DFT results

LAK on r²SCAN geometries predicts that an H atom (neighbours Ga at 1.62 Å (which has 5 O), In at 1.81 Å (4 O); nearest O at 2.25 and 2.32 Å) at an O vacancy holding one H (charge -1; as H on metal; the missing O was bonded to 3 In and 1 Ga; nearest metals In at 1.6 Å, In at 1.8 Å, In at 2.2 Å, Zn at 3.5 Å and Ga at 3.6 Å) in amorphous InGaZnO4 (remark: such values missed their lab check, which had only other elements; a learned potential made the glass; metals trap two of the electrons, and in HSE06 such forms are almost never as stable as charge +1) has a quadrupolar coupling C_Q(²H) of 0.105 MHz and an asymmetry η_Q of the quadrupole coupling tensor of 0.15.